Calculated properties

Q: What does r2SCAN+U give for V_Cr^0 in Cr3 Fe1 Mn2 O8 in R-3m?
A: The change in net magnetic moment per vacancy is 0.00 μB.

Task: estimate the r2SCAN result for V_Ba^0 in Ag3 Ba1 Ga2 in Cmcm.
Answer: change in net magnetic moment per vacancy 0.00 μB

Task: estimate the r2SCAN result for V_Ag^0 in Ag1 K2 P1 in Cmcm.
Answer: change in net magnetic moment per vacancy 1 μB

Task: estimate the r2SCAN result for V_Ce^0 in Ce6 O12 Y1 in R-3.
Answer: change in net magnetic moment per vacancy -4 μB

Q: What does r2SCAN+rVV10 give for V_Ag^0 in Ag2 B1 Ga1 Se4 in I-4?
A: The change in net magnetic moment per vacancy is 0.00 μB.

Q: What does r2SCAN give for V_O^0 in Gd2 Ge1 O5 in P21/c?
A: The change in net magnetic moment per vacancy is 0.00 μB.

Task: estimate the r2SCAN result for a neutral Ho vacancy in HoPtAs in P63/mmc (remark: 4f moments left out).
Answer: change in net magnetic moment per vacancy 0.00 μB

Q: What does r2SCAN give for V_In^0 in In1 Sn7 in P-43m?
A: The change in net magnetic moment per vacancy is 0.00 μB.

Q: What does r2SCAN give for V_Zn^0 in Au9 Ca2 Zn3 in C222?
A: The change in net magnetic moment per vacancy is 0.00 μB.

Q: What does r2SCAN+U give for V_O^0 in Co1 O8 P2 Sn1 in P21/m?
A: The change in net magnetic moment per vacancy is 0.00 μB.

Task: estimate the r2SCAN result for V_N^0 in Ca1 N1 S2 Y2 in P-3m1.
Answer: change in net magnetic moment per vacancy 0.00 μB

Task: estimate the r2SCAN result for V_Fe^0 in Fe4 Si1 in I4/m.
Answer: change in net magnetic moment per vacancy -2.65 μB

Q: What does r2SCAN+rVV10 give for V_Zn^0 in Ag3 Ca4 Zn1 in Pmm2?
A: The change in net magnetic moment per vacancy is 0.00 μB.

Q: What does r2SCAN give for V_Co^0 in Co1 Ge1 Mn1 in Pnma?
A: The change in net magnetic moment per vacancy is -0.46 μB.

Q: What does r2SCAN give for V_N^0 in N4 Ta2 Zr1 in Cmcm?
A: The change in net magnetic moment per vacancy is 0.00 μB.

Task: estimate the r2SCAN result for V_O^0 in Cd3 O4 Zn1 in Pmn21.
Answer: change in net magnetic moment per vacancy 0.00 μB

Task: estimate the r2SCAN result for a neutral O vacancy in GaNbO4 in C2/m.
Answer: change in net magnetic moment per vacancy 0.00 μB

Q: What does r2SCAN give for a neutral Pd vacancy in La2Pd2Pb in P4/mbm?
A: The change in net magnetic moment per vacancy is 0.00 μB.

Q: What does r2SCAN give for V_Ga^0 in Ga3 N5 Sr3 in P-1?
A: The change in net magnetic moment per vacancy is 1 μB.

Q: What does r2SCAN+rVV10 give for a neutral Se vacancy in AgCuCdSnSe4 in I-4?
A: The change in net magnetic moment per vacancy is 0.00 μB.

Q: What does r2SCAN+rVV10 give for V_Bi^0 in Bi1 Cs1 Ga1 in P4/nmm?
A: The change in net magnetic moment per vacancy is 0.00 μB.

Q: What does r2SCAN give for V_Al^0 in Al4 Ca1 O8 Pb1 in Imm2?
A: The change in net magnetic moment per vacancy is 1 μB.

Task: estimate the PBEsol result for V_C^0 in Al1 C2 Mo2 Ti1 in P63/mmc.
Answer: change in net magnetic moment per vacancy 0.00 μB

Task: estimate the r2SCAN+rVV10 result for V_Se^0 in As1 Cs1 Se3 in P21.
Answer: change in net magnetic moment per vacancy 0.00 μB

Task: estimate the r2SCAN+rVV10 result for V_Cd^0 in As1 Cd1 In3 Te4 in P1.
Answer: change in net magnetic moment per vacancy 1.28 μB

Task: estimate the r2SCAN+rVV10 result for V_Zn^0 in Ag1 Th2 Zn3 in Pmm2.
Answer: change in net magnetic moment per vacancy 0.00 μB

Q: What does r2SCAN+rVV10 give for V_Se^0 in Ge1 In2 Se6 Si1 in P31m?
A: The change in net magnetic moment per vacancy is 0.00 μB.

Q: What does r2SCAN give for a neutral In vacancy in Gd3InSi in I4/mcm?
A: The change in net magnetic moment per vacancy is 1.26 μB.

Task: estimate the r2SCAN result for V_Zn^0 in P2 Zn1 in P41212.
Answer: change in net magnetic moment per vacancy 2 μB

Task: estimate the r2SCAN result for V_N^0 in In1 N2 Ti4 in Cmcm.
Answer: change in net magnetic moment per vacancy 0.00 μB

Task: estimate the r2SCAN result for V_Mn^0 in Al2 Mn1 Ni1 in I4/mmm.
Answer: change in net magnetic moment per vacancy 4.02 μB

Task: estimate the r2SCAN+rVV10 result for V_Te^0 in Bi1 Sb1 Te3 in P2/m.
Answer: change in net magnetic moment per vacancy 0.00 μB